wolframite-type NiO4W, face: (0 0 1) by r²SCAN+U => Gibbs free energy change for converting adsorbed OH to adsorbed O 2.28 eV, ΔG(*OH) 1.28 eV